Computed values

Within r2SCAN meta-GGA, YHf4Ru5 (space group P4/mmm) is found to have a mean Bader basin volume (Y) of 14.1 Å³, a mean Bader basin volume (Hf) of 12.9 Å³ and a mean Bader basin volume (Ru) of 21.7 Å³.

Within r2SCAN+rVV10, Sn6As2Te3S (space group C2/m, monoclinic) is found to have a mean Bader basin volume (Sn) of 23.6 Å³, a mean Bader basin volume (As) of 27.1 Å³, a mean Bader basin volume (Te) of 35.0 Å³ and a mean Bader basin volume (S) of 26.5 Å³.

Within r2SCAN meta-GGA, rhombohedral scandium fluoride (space group R-3c, rhombohedral) is found to have a mean Bader basin volume (Sc) of 8.1 Å³ and a mean Bader basin volume (F) of 16.7 Å³.

InNb2Ta (space group Cmmm, orthorhombic) was studied in r2SCAN meta-GGA, where its mean Bader basin volume (Ta) equals 18.5 Å³, its mean Bader basin volume (Nb) equals 18.0 Å³ and its mean Bader basin volume (In) equals 20.9 Å³.

FeK3F6 (space group Fm-3m, cubic) was studied in r2SCAN+U, where its mean Bader basin volume (K) equals 20.4 Å³, its mean Bader basin volume (Fe) equals 7.1 Å³ and its mean Bader basin volume (F) equals 16.9 Å³.

Within r2SCAN meta-GGA, In2Cu2Mg (space group P-3m1, trigonal) is found to have a mean Bader basin volume (Mg) of 6.5 Å³, a mean Bader basin volume (Cu) of 18.8 Å³ and a mean Bader basin volume (In) of 23.6 Å³.

Within r2SCAN meta-GGA, AgSc3C (space group I4/mcm, tetragonal) is found to have a mean Bader basin volume (Sc) of 12.0 Å³, a mean Bader basin volume (Ag) of 36.7 Å³ and a mean Bader basin volume (C) of 18.5 Å³.

Within r2SCAN meta-GGA, V5B2Sb (space group I4/mcm, tetragonal) is found to have a mean Bader basin volume (V) of 10.6 Å³, a mean Bader basin volume (B) of 10.9 Å³ and a mean Bader basin volume (Sb) of 23.6 Å³.

Ti4CuGa5 (space group P4/m) was studied in r2SCAN meta-GGA, where its mean Bader basin volume (Ti) equals 11.6 Å³, its mean Bader basin volume (Cu) equals 14.3 Å³ and its mean Bader basin volume (Ga) equals 18.0 Å³.

CrZr10Sb5 (space group I422, tetragonal) was studied in r2SCAN meta-GGA, where its mean Bader basin volume (Zr) equals 18.0 Å³, its mean Bader basin volume (Cr) equals 19.7 Å³ and its mean Bader basin volume (Sb) equals 30.2 Å³.

Within r2SCAN meta-GGA, MnTi2Ge2 (space group P4/mbm, tetragonal) is found to have a mean Bader basin volume (Ti) of 11.2 Å³, a mean Bader basin volume (Mn) of 15.1 Å³ and a mean Bader basin volume (Ge) of 20.2 Å³.

C16H24N6O6S2 (space group P-1, triclinic) was studied in r2SCAN+rVV10, where its mean Bader basin volume (C) equals 10.0 Å³, its mean Bader basin volume (H) equals 4.7 Å³, its mean Bader basin volume (O) equals 17.2 Å³, its mean Bader basin volume (N) equals 16.5 Å³ and its mean Bader basin volume (S) equals 5.2 Å³.

Within r2SCAN meta-GGA, LuB3H12 (space group Fm-3c, cubic) is found to have a mean Bader basin volume (Lu) of 12.6 Å³, a mean Bader basin volume (B) of 3.3 Å³ and a mean Bader basin volume (H) of 9.2 Å³.

Within r2SCAN+rVV10, Ba3GeO (space group I4/mcm, tetragonal) is found to have a mean Bader basin volume (Ba) of 28.8 Å³, a mean Bader basin volume (Ge) of 49.9 Å³ and a mean Bader basin volume (O) of 15.9 Å³.

Within r2SCAN meta-GGA, Rh12Y2Ge7 (space group P-6, hexagonal) is found to have a mean Bader basin volume (Y) of 14.8 Å³, a mean Bader basin volume (Rh) of 17.0 Å³ and a mean Bader basin volume (Ge) of 13.4 Å³.

Within r2SCAN meta-GGA, Ta2Mo3 (space group R-3m) is found to have a mean Bader basin volume (Ta) of 15.5 Å³ and a mean Bader basin volume (Mo) of 17.1 Å³.